Within r²SCAN+rVV10, tetragonal Cu₂Mn₄WTe₈ (P4̄2m) is found to have a formation energy of -0.3 eV/atom.
tetragonal ErCrCoSi₂ (P4/nmm) was studied in DFT-r2SCAN, where its formation energy equals -0.7 eV/atom.
Nd2Pd3Sb4 (P21/m) was studied in r²SCAN+rVV10, where its formation energy equals -0.9 eV/atom.
cubic manganese monosilicide (Pm3̄m) (ISPIN = 1) was studied in DFT-r2SCAN, where its formation energy equals -0.1 eV/atom. As measured, MnSi (P213) has a formation enthalpy of -58.62 kJ/mol.